At the r2SCAN+SOC level, La2Ru2Ir2As3P (space group C2) (remark: doubtful: the cell and its end members may not have kept one structure) shows an alloy formation enthalpy from the I-4m2 parent compounds LaRuIrAs2 and LaRuIrP2 of -2.337 meV per atom.